First-principles data

Formula  Symmetry  Case  Theory  Remark  Result
Pb1 Pt6 Sb1  P4/mmm, No. 123  -1.5% uniaxial strain along [110]  PET-OMat-S (machine-learned potential)  -  atomic volume 17.3 A^3/atom
ordered Ge0.1875Si0.8125  Pm, No. 6  -0.75% biaxial strain in the (001) plane  GGA-PBE  -  lattice parameter along the a axis 6.713 Å; b-axis lattice constant 3.879 Å; c lattice constant 12.99 Å; mass density 2.905 g/cc; mean nearest-neighbor separation 2.370 Å; shortest bond length from Ge to its first coordination sphere 2.392 Å
Cd3Hg3S5Se  Cm  -  GGA-PBEsol  -  ⟨d⟩ from the Hg site to its 4 NNs 2.571 Å
ordered Al1.5Ga0.5O3  Cm, No. 8  +4.5% biaxial strain in the (010) plane, other dimensions held  PET-OMAD-S (machine-learned potential)  -  lowest zone-center optical phonon frequency (negative if imaginary) 143.9 cm^-1
S1 Sn6  P-31c, No. 163  -0.5% biaxial strain in the (0001) plane  GFN1-xTB (tight binding)  -  E_strain 0.702 meV atom⁻¹; mean in-plane stress (negative in compression) -1.353 GPa
Li2TaNbO6  R-3  at 8 GPa  GGA-PBE  -  atomic volume 10.3 A^3/atom
Cu2 O1  Pn-3m, No. 224  -1.5% uniaxial strain along [001]  PBE+D3(BJ)  -  lowest zone-center optical phonon frequency (negative if imaginary) 63.41 cm^-1
Cd1 In4 O8 Zn1  F-43m, No. 216  at 20 GPa  r²SCAN  -  computed VBM–CBM gap 2.12 eV
Hg1 Sn1 Zn2  F-43m, No. 216  at 3 GPa  PBE+D3(BJ)  -  Fermi velocity averaged over the Fermi surface 11.70 10⁵ m/s
Al2 Co1 Ni2 Ti1  P3m1, No. 156  +1% biaxial strain in the (0001) plane  GGA-PBE  -  out-of-plane strain ε⊥ for the (0001) orientation -0.566 %
In1 O7 Sc1 Si2  C2, No. 5  +1% uniaxial strain along [010]  GGA-PBE  -  E_strain 0.521 meV atom⁻¹; σ_uniaxial (tensile > 0) 1.391 GPa
BiSbSTe2  -  sheet  GGA-PBEsol  -  computed VBM–CBM gap 0.84 eV
YSc  P-6m2  -  SCAN  -  DOS within ~0.2 eV of EF 1.921 states/eV per atom; Fermi velocity averaged over the Fermi surface 2.430 10⁵ m/s
Mg2 Pb1 Si1  P63/mmc, No. 194  -  MACE-MPA-0 (machine-learned potential)  without LO-TO splitting  highest-frequency Γ mode without LO–TO splitting 223 cm^-1
Ca8ZnCdO10  R-3m  -  MACE-MPA-0 (machine-learned potential)  -  stiffness matrix element C44 55.74 GPa
Ni1 Ru3  Immm, No. 71  on the lattice of Ru3Al  GGA-PBE  -  DOS within ~0.2 eV of EF 1.243 states/eV per atom; Fermi velocity averaged over the Fermi surface 3.029 10⁵ m/s